{"compound": "tetragonal gallium antimonide", "space_group": "P4/nmm", "method": "rev-vdW-DF2", "volume per atom [A^3/atom]": 23.7}